DFT results

r²SCAN-L predicts that Ag3Nb (P4/nmm) (uniaxially strained by -1% along [001]) has a reflectivity R(λ = 589 nm) of 68.72 %, an index of refraction n for 589 nm light of 2.050, an absorption index k at 589 nm of 4.112, an index of refraction n for 193 nm light of 0.931 and an absorption index k at 193 nm of 1.710.
LDA predicts that Cd3Y (Cmcm) (under an applied pressure of 2 GPa) has a calculated band-gap energy of 0.00 eV.
PBEsol predicts that Hf5C4O (R-3m) (uniaxially strained by -1% along [11-20]) has an average volume per atom of 12.1 Å³/atom.
r²SCAN predicts that Cd4CuPd5 (P4/mmm) has an average volume per atom of 16.3 Å³/atom.